Calculated properties

InGa2P2As, (100) film, about 8 Å thick (on the ordered crystal's own axes), with N for the outermost As; PBE+D3; electron affinity (EA) 4.22 eV
Si7C6Ge (Imm2), In substituting for Si (site 3 of 4), 7.14% In; DFT-PBE; lattice constant a 3.163 Å; lattice parameter b 23.00 Å; cell length c 4.629 Å; mean dopant-site bond length (CN = 4) 2.199 Å; relative variation of the volume per atom 3.896 %